The complex formed by a substitutional Si impurity at the In site and antisite P on the In sublattice in zinc-blende InP (#216) (charge +2, spin 1/2, about Cs symmetry, nucleus: P with 1 Si at 2.28 Å and 2 In at 2.62 Å, with the most spin) was studied in DD-PBE0 on HSE06 geometries (remark: the isotropic part lacks core polarization), where its ³¹P isotropic hyperfine interaction a_iso equals 668 MHz and its anisotropic part of the ³¹P hyperfine tensor, (A∥ − a_iso)/2 equals 109 MHz.